crystal	space group	theory	remark	enthalpy of mixing ΔH_mix from the Cmmm end members Ba₃SrO₄ and Pb₃SrO₄ [meV atom⁻¹]
Ba2PbSrO4	Cmmm	GGA-PBEsol	doubtful: the cell and its end members may not have kept one structure	-7.752